Simulation summary

With PBEsol+SOC, we obtain for a neutral calcium vacancy (VCa) in hexagonal SrCaNI (P63mc) (supercell of 32 atoms) a total magnetic moment per cell of 1.93 μ_B, a largest local magnetic moment (spin contribution) of 0.379 μ_B and a max. abs. orbital moment on a single atom of 0.002 μ_B.
Calculations on platinum incorporated on the nickel sublattice (PtNi) in trigonal PdCo2NiGe2 (P3m1) (on 1 of 6 sublattice sites) with optB88-vdW (remark: doubtful) yield a total magnetic moment per cell of 1.556 μ_B.
With PBEsol, we obtain for antimony incorporated on the zirconium sublattice (SbZr) in monoclinic AgFeZr2F11 (C2/m) (on 1 of 4 sublattice sites) a total magnetic moment per cell of 9 μ_B and a largest local magnetic moment (spin contribution) of 3.807 μ_B.
With r²SCAN, we obtain for a neutral thallium vacancy (VTl) (site 3 of 3) in triclinic Tl3TiOF5 (P1) (supercell of 30 atoms) a total magnetic moment per cell of 1 μ_B and a largest local magnetic moment (spin contribution) of 0.233 μ_B.
With r²SCAN, we obtain for tantalum incorporated on the calcium sublattice (TaCa) in monoclinic CaAl2O4 (P21/m) (on 1 of 4 sublattice sites) a total magnetic moment per cell of 1 μ_B and a largest local magnetic moment (spin contribution) of 0.622 μ_B.
With PBEsol, we obtain for cadmium incorporated on the indium sublattice (CdIn) (site 1 of 3) in trigonal In3Ga3As2Sb4 (P3m1) (on 1 of 9 sublattice sites) (remark: doubtful) a total magnetic moment per cell of 0.332 μ_B and a largest local magnetic moment (spin contribution) of 0.043 μ_B.
With r²SCAN, we obtain for Cr substituting for Si in Cu2HgSiS4 (Pmn21) (1 in 4) a total magnetic moment per cell of 2 μ_B and a largest local magnetic moment (spin contribution) of 2.222 μ_B.
Calculations on Lu substituting for Ca in SrCaGe (F-43m) (1 in 8) with SCAN+rVV10 (remark: doubtful: the moment doesn't fit the electron count, so bands are partly filled on this k-mesh) yield a total magnetic moment per cell of 0.778 μ_B and a largest local magnetic moment (spin contribution) of 0.036 μ_B.
With PBEsol+SOC, we obtain for iron incorporated on the zinc sublattice (FeZn) in hexagonal ZnTe (P63mc) (25% Fe doping) (remark: doubtful: the moment doesn't fit the electron count, so bands are partly filled on this k-mesh) a total magnetic moment per cell of 3.602 μ_B, a largest local magnetic moment (spin contribution) of 3.094 μ_B and a max. abs. orbital moment on a single atom of 0.299 μ_B.
Calculations on a neutral F vacancy in NaSrRhF6 (P312) (27-atom cell) with PBEsol yield a total magnetic moment per cell of 1 μ_B and a largest local magnetic moment (spin contribution) of 0.602 μ_B.
Calculations on a neutral O interstitial in Rb2FeSe2O6 (R-3m) (44-atom cell) with HSE06 yield a total magnetic moment per cell of 18 μ_B and a largest local magnetic moment (spin contribution) of 3.862 μ_B.
Calculations on In substituting for Ti in Ba2ZrTiO6 (Fm-3m) (1 in 4) with PBEsol (remark: doubtful) yield a total magnetic moment per cell of 0.339 μ_B and a largest local magnetic moment (spin contribution) of 0.023 μ_B.
With vdW-DF2, we obtain for phosphorus incorporated on the sulfur sublattice (PS) (3-fold site) in monoclinic CoS2Cl2 (C2/m) (on 1 of 12 sublattice sites) a total magnetic moment per cell of 1 μ_B and a largest local magnetic moment (spin contribution) of 0.250 μ_B.
Calculations on the neutral bromine self-interstitial (Br_i) in triclinic ZrSe2Br2 (P-1) (supercell of 30 atoms) with r²SCAN+rVV10 yield a total magnetic moment per cell of 1 μ_B and a largest local magnetic moment (spin contribution) of 0.242 μ_B.
With PBEsol, we obtain for hydrogen incorporated on the oxygen sublattice (HO) in gamma-Ni2SiO4 (3.12% H doping) a total magnetic moment per cell of 31 μ_B and a largest local magnetic moment (spin contribution) of 1.581 μ_B.
Calculations on a neutral cadmium vacancy (VCd) (site 1 of 6) in rhombohedral Cd6ZnS2Se5 (R3m) (supercell of 42 atoms) with PBEsol (remark: doubtful: the moment doesn't fit the electron count, so bands are partly filled on this k-mesh) yield a total magnetic moment per cell of 0.636 μ_B and a largest local magnetic moment (spin contribution) of 0.082 μ_B.